First-principles data

formula, system, method, remark, "log10 of the net rate per site in s⁻¹, ignoring competing reactions (150 °C)", "log10 of the net rate per site in s⁻¹, ignoring competing reactions (250 °C)", "log10 of the net rate per site in s⁻¹, ignoring competing reactions (350 °C)"
bare (110) face of tungsten, "reaction Mo(NtBu)2(NMe2)2 → Mo(NtBu)2(NMe2)* + NMe2* (Mo(NtBu)2(NMe2)2 = bis(tert-butylimido)bis(dimethylamido)molybdenum) at a full inhibitor layer of butanethiol (bound by BuSH → C4H9S* + ½ H2; 6.1 per nm²), surface cell area 1.48 nm², p = 10 Pa", transition-state theory on rev-vdW-DF2//r2SCAN+rVV10, "not checked against measurements; a surface atom is drawn up, over an unknown barrier; from a constrained structure, not a true saddle; the final products' energy is unknown; with estimated vibrations", -112.4, -92.2, -78.4